Computed values

According to PET-OMAD-S (machine-learned potential), CaLa₃Te₄ (space group P6₃/mmc) has a polycrystalline shear modulus in the Voigt-Reuss-Hill approximation of 14.59 GPa, a VRH Young's modulus of 39.78 GPa, an elastic stiffness c11 of 57.50 GPa, an elastic stiffness c12 of 43.83 GPa, an elastic stiffness c13 of 41.25 GPa and an elastic stiffness c33 of 68.86 GPa.
According to PET-OMat-S (machine-learned potential), Pt₂InGa₃ (space group Pn3̄m) has a polycrystalline shear modulus in the Voigt-Reuss-Hill approximation of 21.97 GPa, a VRH Young's modulus of 60.52 GPa, a highest Γ-point phonon frequency of the simulation cell of 188.5 cm-1, a mixing energy relative to PtIn₂ and PtGa₂ in the Fm3̄m structure of 48.37 meV/atom, an isotropic Poisson ratio (VRH) of 0.378 and a longitudinal wave speed cL in a polycrystal of 3.321 km s⁻¹.
According to r2SCAN, Ba₄Bi₇Sb (space group P2/m) (remark: doubtful: the cells may differ in a second way, such as a distortion that only some of them made, so their differences needn't come from the stated change) has a polycrystalline shear modulus in the Voigt-Reuss-Hill approximation of 7.77 GPa, a VRH Young's modulus of 21.84 GPa and a mixing energy relative to BaBi₂ and BaSb₂ in the Fd3̄m structure of -1.893 meV/atom.
According to PBEsol, BaAl2S2Se2 (space group Cccm) has a polycrystalline shear modulus in the Voigt-Reuss-Hill approximation of 19.29 GPa, a VRH Young's modulus of 48.62 GPa and an isotropic Poisson ratio (VRH) of 0.260.
At the MACE-MPA-0 (machine-learned potential) level, In2Sn2O7 (space group C2/m) shows a polycrystalline shear modulus in the Voigt-Reuss-Hill approximation of 32.52 GPa, a VRH Young's modulus of 86.81 GPa, a highest Γ-point phonon frequency of the simulation cell of 820.3 cm-1, an isotropic Poisson ratio (VRH) of 0.335, a longitudinal wave speed cL in a polycrystal of 4.815 km s⁻¹ and a polycrystalline transverse sound velocity of 2.400 km s⁻¹.
According to PBEsol+D3(BJ), Ag₃ScAl₂O₆ (space group C2/m) has a polycrystalline shear modulus in the Voigt-Reuss-Hill approximation of 53.94 GPa, a VRH Young's modulus of 146.0 GPa, a highest Γ-point phonon frequency of the simulation cell of 692.1 cm-1, a mixing energy relative to AgAlO₂ and AgScO₂ in the R3̄m structure of 24.28 meV/atom, an isotropic Poisson ratio (VRH) of 0.353 and a longitudinal wave speed cL in a polycrystal of 6.166 km s⁻¹.
At the SevenNet-0 (machine-learned potential) level, Fe2NiGa (space group F-43m) shows a polycrystalline shear modulus in the Voigt-Reuss-Hill approximation of 38.01 GPa, a VRH Young's modulus of 104.9 GPa, an elastic stiffness c11 of 163.0 GPa, an elastic stiffness c12 of 137.5 GPa, an elastic stiffness c44 of 75.86 GPa and an isotropic Poisson ratio (VRH) of 0.380.
At the SG4 level, ScAlSe₂Te (space group Imm2) shows a polycrystalline shear modulus in the Voigt-Reuss-Hill approximation of 24.95 GPa, a VRH Young's modulus of 63.60 GPa, an isotropic Poisson ratio (VRH) of 0.275, a longitudinal wave speed cL in a polycrystal of 4.092 km s⁻¹, a polycrystalline transverse sound velocity of 2.281 km s⁻¹ and an elastic-constant Debye temperature TD of 259.4 K.